First-principles data

ωB97M-V//PBE0-D3(BJ) predicts that the gas-phase reaction Ti(NiPr2)(OMe)3 → Ti(OMe)3 + NiPr2 (remark: not checked against measurements; unsure, as CCSD(T) disagrees) has a ΔH_diss(298 K) of the bond of 277.5 kJ/mol, a reaction free energy at 298 K and 1 bar of 210 kJ/mol, a reaction free energy at 500 K and 1 bar of 161 kJ/mol and a reaction free energy at 700 K and 1 bar of 114 kJ/mol.
B3LYP-D4/C-PCM with no outer waters predicts that [Hf(C6H5O7)(OH)2(H2O)2]− in water (capped octahedral, singlet, ligand bound by 1 alcohol O and 2 carboxyl O, protonated at carboxyl O; ligand, in any protonation state: citrate) has a highest normal-mode frequency (harmonic) of 3835 cm-1.
ωB97M-V//ωB97X-D3(BJ) predicts that gaseous ZrMe2 (name: dimethylzirconium) (remark: a ground state's spin is unsure) has a Zr 4d contribution to the orbital from which the electron is removed in vertical ionisation of 92 %, a fraction of the vertically ionized orbital outside the occupied free-atom shells of 6 % and an RMS radius of the orbital vacated by vertical ionization of 1.4 angstrom.
HSE06 predicts that an N vacancy near the pseudomorphic Al0.25Ga0.75N/GaN(0001) interface (GaN (000-1) N-face against Al0.25Ga0.75N, interface 2, 6.2 Å into GaN, site bonded to 4 Ga) (remark: one site in one model; a metastable level; this method missed its lab check) has a vertical charge transition level above the GaN VBM (charge +2 → +1) of 1.33 eV, a reorganization energy in the final charge state, q = +2 → +1 of 0.93 eV, a vertical charge transition level above the GaN VBM (charge +1 → +2) of -0.37 eV, a reorganization energy in the final charge state, q = +1 → +2 of 0.77 eV and a total mass-weighted displacement, +2/+1 of 3.6 amu^½ Å.
r2SCAN+rVV10 predicts that the reaction Si-CH3 + H2O → Si-OH + CH4 of one molecule with one Si-CH3 bond in organosilicate glass (SiCOH) with two methyl groups to three Si (modelled as Si27C18O45H54) (at one 1.83 Å bond picked as typical, with the attacked Si bonded to 3 O and 1 C, and the leaving C to 3 H and 1 Si at angles of 108°, 111° and 113° to the bond, with the molecule beside it, before it reacts) (remark: the glass is a bond-switching model) has a r(Si_attacked–C_leaving) of 1.83 angstrom, a d(Si–O) between the attacked atom and the O from the molecule of 3.35 angstrom, an O–H distance (O from the molecule, H the transferred atom) of 0.97 angstrom and a C···H distance (leaving atom to transferred atom) of 4.36 angstrom.
HSE06 ΔSCF on r2SCAN+rVV10 geometries gives an F atom (in CHF2; bonded to C; one of 2 alike) of reacted CF2 (turned into CHF2 (with H from the slab, on Si)) on 4H-SiC(0001), with one H on each top Si atom (coverage 1.02 per nm²) (remark: other products may be lower) a F 1s binding energy (referenced to the vacuum level of the adsorbate-free surface, calibrated to one measured line) of 691.53 eV.
r2SCAN molecular dynamics gives one impact of a neutral 14.3 eV Xe atom on bare Pt(111) (incident at 45° from the normal, on a line that passes 0.44 Å from Pt at the top and 1.89 Å from Pt at the top, slab at 0 K, depths below the host's highest atom, negative above it) (remark: one trajectory, not a mean) an E_kin of the projectile at 91.1 fs of 6.06 eV, an E_kin of the projectile at 95.2 fs of 4.51 eV, an E_kin of the projectile at 142.1 fs of 5.38 eV, an E_kin of the projectile at 165.1 fs of 5.49 eV, an E_kin of the projectile at 188 fs of 5.49 eV and an E_kin of the projectile at 233.9 fs of 5.42 eV.
r2SCAN ΔSCF on r2SCAN+rVV10 geometries gives a surface N atom (bonded to 2 Si, and to C of the adsorbate; 0.3 Å below the adsorbate-free surface's top heavy atom; one of 2 alike) beside reacted acetylacetone (enol) (split into C5H7O2 (on N and Si) and H (on N)) on bare β-Si3N4(0001) (coverage 0.67 per nm²) (remark: its lab check passed, but had no case like this; the surface is metastable, as it has a lower form; other products may be lower) a N 1s binding energy (referenced to the vacuum level of the adsorbate-free surface, calibrated to one measured line) of 402.90 eV, a N 1s binding energy shift relative to the substrate peak of 0.26 eV, an initial-state N 1s chemical shift referenced to the substrate signal of 0.02 eV and a screening component of the substrate-referenced nitrogen 1s binding-energy shift of 0.24 eV.